* La4Te3S in R-3m: r2SCAN+rVV10 mean net atomic charge of La from Bader analysis 1.49 e, mean net atomic charge of Te from Bader analysis -1.45 e, mean net atomic charge of S from Bader analysis -1.62 e
* tetragonal HfZnGa6 in P4/mmm, no. 123: r²SCAN mean net atomic charge of Hf from Bader analysis 1.31 e, mean net atomic charge of Zn from Bader analysis 0.16 e, mean net atomic charge of Ga from Bader analysis -0.25 e
* tetragonal HfNb2Au in P4mm, no. 99: r²SCAN mean net atomic charge of Hf from Bader analysis 1.15 e, mean net atomic charge of Nb from Bader analysis 0.16 e, mean net atomic charge of Au from Bader analysis -1.48 e
* rhombohedral RbNdSe2 in R-3m, no. 166: r2SCAN+rVV10 mean net atomic charge of Rb from Bader analysis 0.79 e, mean net atomic charge of Nd from Bader analysis 1.89 e, mean net atomic charge of Se from Bader analysis -1.34 e
* C16H12Ca3N2O16 in P-1: r2SCAN+rVV10 mean net atomic charge of Ca from Bader analysis 1.67 e, mean net atomic charge of C from Bader analysis 0.79 e, mean net atomic charge of O from Bader analysis -1.29 e, mean net atomic charge of N from Bader analysis -1.35 e, mean net atomic charge of H from Bader analysis 0.47 e
* monoclinic LiSr2YTe4 in P2/m, no. 10: r2SCAN+rVV10 mean net atomic charge of Li from Bader analysis 0.91 e, mean net atomic charge of Sr from Bader analysis 1.46 e, mean net atomic charge of Y from Bader analysis 1.89 e, mean net atomic charge of Te from Bader analysis -1.43 e
* tetragonal Ag3Au4Al in P4/mmm, no. 123: r²SCAN mean net atomic charge of Ag from Bader analysis 0.21 e, mean net atomic charge of Au from Bader analysis -0.66 e, mean net atomic charge of Al from Bader analysis 2.00 e
* tetragonal Ba5Pb3 in I4/mcm, no. 140: r²SCAN mean net atomic charge of Ba from Bader analysis 1.12 e, mean net atomic charge of Pb from Bader analysis -1.86 e
* hexagonal Sc3Ag2In3 in P-62m, no. 189: r²SCAN mean net atomic charge of Sc from Bader analysis 1.51 e, mean net atomic charge of Ag from Bader analysis -1.34 e, mean net atomic charge of In from Bader analysis -0.62 e
* rhombohedral CsRhTe2 in R-3m, no. 166: r2SCAN+rVV10 mean net atomic charge of Cs from Bader analysis 0.71 e, mean net atomic charge of Rh from Bader analysis -0.08 e, mean net atomic charge of Te from Bader analysis -0.31 e
* monoclinic Ba8RuAg2 in C2/m, no. 12: r2SCAN+rVV10 mean net atomic charge of Ba from Bader analysis 0.57 e, mean net atomic charge of Ru from Bader analysis -1.92 e, mean net atomic charge of Ag from Bader analysis -1.32 e
* tetragonal TiCrPt6 in P4/mmm, no. 123: r²SCAN mean net atomic charge of Ti from Bader analysis 1.70 e, mean net atomic charge of Cr from Bader analysis 1.15 e, mean net atomic charge of Pt from Bader analysis -0.47 e
* monoclinic Li3Mo(PO4)2 in C2/m, no. 12: r2SCAN+U mean net atomic charge of Li from Bader analysis 0.91 e, mean net atomic charge of Mo from Bader analysis 2.07 e, mean net atomic charge of P from Bader analysis 3.87 e, mean net atomic charge of O from Bader analysis -1.57 e
* monoclinic Sr3Pd3Au in C2/m, no. 12: r²SCAN mean net atomic charge of Sr from Bader analysis 1.35 e, mean net atomic charge of Pd from Bader analysis -1.06 e, mean net atomic charge of Au from Bader analysis -0.88 e
* orthorhombic Y2Ni7P4 in Pmn21, no. 31: r²SCAN mean net atomic charge of Y from Bader analysis 1.75 e, mean net atomic charge of Ni from Bader analysis -0.05 e, mean net atomic charge of P from Bader analysis -0.78 e
* triclinic Na2CaMnAl2(PO4)2(OH)2F4 in P-1, no. 2: r2SCAN+U mean net atomic charge of O from Bader analysis -1.58 e, mean net atomic charge of F from Bader analysis -0.89 e
* LaAgSnTe3 in Cmcm: r2SCAN+rVV10 mean net atomic charge of Ag from Bader analysis -0.05 e, mean net atomic charge of La from Bader analysis 1.69 e, mean net atomic charge of Sn from Bader analysis 0.82 e, mean net atomic charge of Te from Bader analysis -0.82 e
* tetragonal La3YMn4Si4 in P4mm, no. 99: r²SCAN mean net atomic charge of La from Bader analysis 1.16 e, mean net atomic charge of Y from Bader analysis 1.50 e, mean net atomic charge of Mn from Bader analysis 0.34 e, mean net atomic charge of Si from Bader analysis -1.58 e
* monoclinic VNi4Ga in C2/m, no. 12: r²SCAN mean net atomic charge of V from Bader analysis 1.12 e, mean net atomic charge of Ni from Bader analysis -0.33 e, mean net atomic charge of Ga from Bader analysis 0.21 e
* monoclinic Gd(OH)2Cl in P21/m, no. 11: r²SCAN mean net atomic charge of Gd from Bader analysis 2.23 e, mean net atomic charge of O from Bader analysis -1.31 e, mean net atomic charge of H from Bader analysis 0.58 e, mean net atomic charge of Cl from Bader analysis -0.77 e
* BeGeN2 in I-42d: r²SCAN mean net atomic charge of Be from Bader analysis 1.73 e, mean net atomic charge of Ge from Bader analysis 2.05 e, mean net atomic charge of N from Bader analysis -1.89 e
* γ-calcium sulfate in P6422, no. 181: r²SCAN mean net atomic charge of Ca from Bader analysis 1.70 e, mean net atomic charge of S from Bader analysis 4.10 e, mean net atomic charge of O from Bader analysis -1.45 e
* tetragonal MgTiRh in P4/nmm, no. 129: r²SCAN mean net atomic charge of Mg from Bader analysis 1.42 e, mean net atomic charge of Ti from Bader analysis 0.98 e, mean net atomic charge of Rh from Bader analysis -2.39 e
* orthorhombic lithium chromate(V) in P212121, no. 19: r2SCAN+U mean net atomic charge of Li from Bader analysis 0.90 e, mean net atomic charge of Cr from Bader analysis 2.11 e, mean net atomic charge of O from Bader analysis -1.20 e